compound & system & method & remark & result \\
\hline
Pca2_1 Hf0.5Zr0.5O2 (001) slab in vacuum (6 cation layers) & [001] polar axis, layer-by-layer Hf/Zr ordering, H2O adsorption on both faces (4 per face per 26 Å²), faces assigned by as-cut polarity & HSE06 on r²SCAN+rVV10 geometries & not checked against measurements; the film left that phase as it relaxed, and what it became depends on the search; some molecules are loosely bound and turn easily; sensitive to the arrangement of H; the k-mesh can miss a band edge & ionization energy at the positive polar face 5.95 eV; IP (P⁻ surface) 5.94 eV; electron affinity (positive polarization face) 1.07 eV; E_vac − E_CBM at the negative polar face 1.06 eV; calculated Eg (counting any surface states) 4.88 eV \\
free-standing (110) slab of monoclinic (P21/c) ZrO2 with 8 cation layers & under +1.5% biaxial strain, clean surfaces & r²SCAN+rVV10 & the same calculation in HSE06 missed its lab check; the k-mesh can miss a band edge & E_vac − E_VBM(bulk) averaged over both surfaces 6.06 eV \\
a free-standing (110) film of 5 cation layers cut from tetragonal (P42/nmc) HfO2 & indexed on a 3.6 × 3.6 × 5.2 Å cell, bare, held to its symmetry & r²SCAN+rVV10 & not checked against measurements; keeps its phase only while its symmetry is held; the k-mesh can miss a band edge & E_vac − E_VBM averaged over both surfaces 7.48 eV; EA (average of both surfaces) 3.60 eV; calculated Eg (counting any surface states) 3.87 eV \\
a free-standing (001) film of 7 cation layers cut from rutile (P42/mnm) TiO2 & bare & one-shot HSE06 on r²SCAN+rVV10 orbitals and geometries & this method missed its lab check; the k-mesh can miss a band edge & E_vac − E_VBM(bulk) averaged over both surfaces 6.40 eV \\